Computed values

With r2SCAN meta-GGA, we obtain for LaLuO3 (R-3) (remark: without LO-TO splitting) a highest-frequency Γ mode without LO–TO splitting of 571 cm⁻¹.
Calculations on NbHf₂Sb (P4/mmm) with r2SCAN meta-GGA yield a V/N of 20.6 Å3/atom.
With BLYP, we obtain for Pt2IrSi3 (P4/mmm) a theoretical E_gap of 0.00 eV.
With vdW-DF2, we obtain for K₂RbI₃ (P-3m1) a θ_D from the mean sound velocity of 128.8 K.
Calculations on W4GaGeC2 (P-6m2) with DFT (PBEsol) yield a formation energy of 0.05 eV/atom.
Calculations on Ga₂Cu₂Ge (P-3m1) with r2SCAN meta-GGA yield a V/N of 15.5 Å3/atom.
With HSE06 hybrid DFT, we obtain for VMnGa2 (F-43m) (remark: doubtful: the cell is unstable against strain in DFT) an elastic tensor component C11 of 146.6 GPa, an elastic tensor component C12 of 212.3 GPa and an elastic tensor component C44 of -629.8 GPa.
Calculations on CuNiSr₂Sb₂ (P-6m2) (under biaxial strain of +1.2% in the (0001) plane) with r2SCAN+rVV10 yield a theoretical E_gap of 0.00 eV.
Calculations on CdHOF (Pmn2₁) with r2SCAN meta-GGA yield a V/N of 11.5 Å3/atom.
Calculations on Pt2PdAu3 (P-3m1) with EAM (force field) yield an elastic tensor component C44 of 28.34 GPa, a max. Γ phonon freq. (computed cell) of 163.5 cm⁻¹, a ΔE_mix vs. P-3m1 PtPd₂ and P-3m1 PtAu₂ of -9.199 meV/atom, a polycrystalline Poisson's ratio ν (Hill average) of 0.410, an isotropic aggregate V_P of 3.542 km/s and a polycrystalline shear wave velocity of 1.384 km/s.
Calculations on AuBaSi₃ (I4mm) with SevenNet-0 (machine-learned potential) yield a formation energy of -0.37 eV/atom.
With PET-OMAD-S (machine-learned potential), we obtain for NaAgS (P63/mmc) a V/N of 20.0 Å3/atom.